DFT results

When Mn2Fe2Co (I4/mmm) is calculated with hybrid DFT (HSE06), the DOS near EF (about ±0.4 eV) is 0.399 states/eV per atom, the degree of spin polarisation around EF is -48.44 % and the max. atomic spin moment ms is 3.597 Bohr magnetons.
We ran optB88-vdW on Zn3Pt (Pm-3m) and found that its DOS near EF (about ±0.4 eV) is 0.295 states/eV per atom.